| Formula | Case | Functional | Remark | Mean tilt of the tails from the surface normal [degrees] |
|---|---|---|---|---|
| bare monoclinic HfO₂(1̄11) substrate | ordered monolayer of the phosphonic acid C12H11O3P (R-PO(OH)2 → RPO3H* + H*, R = biphenyl-4-yl, H* on a surface anion), packing density 4.58 molecules/nm², 2 per supercell | rev-vdW-DF2 | this kind of calculation missed its lab check; such tilts were far too large | 9 |
| pristine Cu(100) | ordered monolayer of the alcohol C12H26O (R-OH → RO* + ½ H2, R = dodecyl), packing density 4.51 molecules/nm², 2 per supercell | rev-vdW-DF2 | this kind of calculation missed its lab check; such tilts were far too large | 36.5 |
| bare GaN(10-10) | ordered monolayer of the sulfonic acid C4H10O3S (R-SO3H → RSO3* + H*, R = butyl, H* on a surface anion), 2.43 molecules per nm², 2 per cell | rev-vdW-DF2 | this kind of calculation missed its lab check; such tilts were far too large | 66.5 |
| pristine Co(0001) | ordered monolayer of the carboxylic acid C19H38O2 (R-COOH → RCOO* + ½ H2, R = octadecyl), packing density 5.44 molecules/nm², 2 per supercell | rev-vdW-DF2 | this kind of calculation missed its lab check; such tilts were far too large | 24 |
| bare tetragonal SrTiO3(001), SrO-ended | ordered monolayer of the phosphonic acid C6H7O3P (R-PO(OH)2 → RPO3H* + H*, R = phenyl, H* on a surface anion), packing density 4.95 molecules/nm², 3 per supercell | rev-vdW-DF2 | this kind of calculation missed its lab check; such tilts were far too large | 13.7 |
| H-terminated diamond(111), with one H on each top C atom | ordered monolayer of the alkyne C20H38 (C-H* + R-C≡CH → C-CH=CHR*, R = octadecyl), packing density 5.21 molecules/nm², 2 per supercell | rev-vdW-DF2 | this kind of calculation missed its lab check; such tilts were far too large | 26.5 |
| bare MgO(100) | ordered monolayer of the amine C8H19N (R-NH2 → RNH2*, R = octyl), 4.55 molecules per nm², 2 per cell | rev-vdW-DF2 | this kind of calculation missed its lab check; such tilts were far too large | 38.5 |
| bare Ti(0001) | ordered monolayer of the thiol C4H10S (R-SH → RS* + ½ H2, R = butyl), 3.85 molecules per nm², 2 per cell | rev-vdW-DF2 | this kind of calculation missed its lab check; r2SCAN+rVV10's magnetism here may be an artefact; such tilts were far too large; without spin, though the layer may be magnetic | 59 |